* zinc blende GaAs [F-43m, no. 216], gallium–gallium defect pair (GaAs–GaAs), charge -1, spin 1/2, about C1 symmetry, nucleus: Ga with 4 Ga at 2.39 to 2.55 Å, part of the defect and with the most spin: HSE06 hybrid DFT (remark: sensitive to the k-mesh) site spin magnetisation (Voronoi-cell integration) 0.236 electrons, local s-channel spin population (PAW-sphere projection) -0.001 electrons, integrated p spin density inside the atomic PAW sphere 0.195 electrons, integrated d spin density inside the atomic PAW sphere 0.010 electrons
* 4H-SiC, scandium–magnesium defect pair (ScSi–MgSi), 4H polytype, charge +1, spin 2, on the hexagonal site of Si and the quasi-cubic site of Si, about Cs symmetry, nucleus: Sc with 5 C at 2.09 to 2.87 Å, part of the defect, 2.16 Å from the atom with the most spin: HSE06 hybrid DFT (remark: the ground state is unsure) site spin magnetisation (Voronoi-cell integration) 0.133 electrons, local s-channel spin population (PAW-sphere projection) 0.008 electrons, integrated p spin density inside the atomic PAW sphere 0.038 electrons, integrated d spin density inside the atomic PAW sphere 0.121 electrons
* alpha-Ge, substitutional silver atom (AgGe), at the measured lattice, charge -2, spin 1/2, about Cs symmetry, nucleus: Ge with 4 Ge at 2.44 to 2.45 Å, 3.99 Å from the atom with the most spin, mean of 3 alike: HSE06 hybrid DFT (remark: probably depends on the cell's size; sensitive to the k-mesh) site spin magnetisation (Voronoi-cell integration) 0.021 electrons, local s-channel spin population (PAW-sphere projection) 0.002 electrons, integrated p spin density inside the atomic PAW sphere 0.011 electrons, integrated d spin density inside the atomic PAW sphere 0.001 electrons
* monoclinic ZrO2, carbon–carbon defect pair (CO–CO), charge -1, spin 1/2, on the O site with 4 Zr at a mean 2.21 Å and the O site with 3 Zr at a mean 2.09 Å, about C1 symmetry, nucleus: Zr with 6 O at 2.08 to 2.29 Å and 1 C at 2.38 Å, 3.72 Å from the atom with the most spin: r²SCAN on HSE06 geometries (remark: this charge is never the stable one) site spin magnetisation (Voronoi-cell integration) 0.068 electrons
* monoclinic HfO2, niobium–carbon defect pair (NbHf–CO), charge 0, spin 1/2, on the O site with 4 Hf at a mean 2.20 Å, about C1 symmetry, nucleus: C with 1 Nb at 2.00 Å and 3 Hf at 2.26 to 2.37 Å, part of the defect and with the most spin: r²SCAN on HSE06 geometries (remark: this charge is never the stable one) site spin magnetisation (Voronoi-cell integration) 0.680 electrons
* tetragonal rutile SnO2, calcium incorporated on the tin sublattice (CaSn), charge 0, spin 1, about C2v symmetry, nucleus: Sn with 6 O at 2.04 to 2.07 Å, 4.73 Å from the atom with the most spin, mean of 4 alike: HSE06 hybrid DFT site spin magnetisation (Voronoi-cell integration) 0.000 electrons, integrated d spin density inside the atomic PAW sphere 0.001 electrons
* beta-Si3N4 [P63/m, no. 176], hafnium–carbon defect pair (HfSi–CSi), charge -3, spin 1/2, about C1 symmetry, nucleus: Si with 4 N at 1.77 to 1.91 Å and 1 C at 1.93 Å, 1.93 Å from the atom with the most spin: DD-PBE0 on HSE06 geometries site spin magnetisation (Voronoi-cell integration) 0.012 electrons
* orthorhombic Si2N2O [Cmc21, no. 36], carbon–carbon defect pair (CN–CN), charge 0, spin 1, about C1 symmetry, nucleus: Si with 1 O at 1.62 Å, 1 N at 1.72 Å and 2 C at 1.81 to 1.82 Å, 1.82 Å from the atom with the most spin: HSE06 hybrid DFT site spin magnetisation (Voronoi-cell integration) 0.032 electrons, local s-channel spin population (PAW-sphere projection) -0.007 electrons, integrated p spin density inside the atomic PAW sphere -0.012 electrons, integrated d spin density inside the atomic PAW sphere 0.020 electrons
* HfZrO4 [Pc], Al on Zr's site next to Si on Hf's site, polar orthorhombic phase, Hf and Zr in alternate (001) planes, charge 0, spin 1/2, about C1 symmetry, nucleus: Hf with 7 O at 2.00 to 2.74 Å, 2.74 Å from the atom with the most spin: HSE06 hybrid DFT (remark: a lower, rearranged state exists) site spin magnetisation (Voronoi-cell integration) -0.002 electrons, integrated d spin density inside the atomic PAW sphere -0.002 electrons
* diamond (C), substitutional sodium atom (NaC), charge -1, spin 1, about C2v symmetry, nucleus: C with 3 C at 1.47 Å and 1 Na at 1.93 Å, 3.09 Å from the atom with the most spin, mean of 2 alike: r²SCAN on HSE06 geometries site spin magnetisation (Voronoi-cell integration) 0.122 electrons
* diamond cubic Si [Fd-3m], C on Si's site next to In on Si's site, charge 0, spin 1/2, about Cs symmetry, nucleus: Si with 4 Si at 2.34 to 2.36 Å, 3.77 Å from the atom with the most spin, mean of 2 alike: HSE06 hybrid DFT (remark: the cell is far too small for this state) site spin magnetisation (Voronoi-cell integration) 0.015 electrons, integrated p spin density inside the atomic PAW sphere 0.007 electrons, integrated d spin density inside the atomic PAW sphere 0.001 electrons
* zircon-type HfSiO4, fluorine–boron defect pair (FO–BSi), charge -1, spin 1/2, about Cs symmetry, nucleus: B with 3 O at 1.44 to 1.46 Å, part of the defect and with the most spin: r²SCAN on HSE06 geometries (remark: this charge is never the stable one) site spin magnetisation (Voronoi-cell integration) 0.401 electrons